An O atom (bonded to 1 In and 2 Zn; 3.01 Å from the defect) at an O vacancy (charge +2; the missing O was bonded to 2 Ga and 1 Zn; nearest metals Ga at 1.8 Å, Ga at 2.0 Å, Zn at 2.3 Å, Zn at 3.0 Å and Zn at 3.7 Å) in InGaZnO₄ in a low-density amorphous state at 5.24 g/cm³ was studied in r2SCAN meta-GGA (remark: not checked against measurements; a learned potential made the glass; includes a lasting rearrangement of the glass; without the cell's charged background, about 0.2 eV higher per unit of positive charge; with the core hole its sign may differ), where its O 1s XPS binding energy shift (initial-state approximation) referenced to the mean of all O sites in the defect-free film equals -0.09 eV and its defect-induced initial-state shift in the O 1s binding energy of the same atom equals -0.05 eV.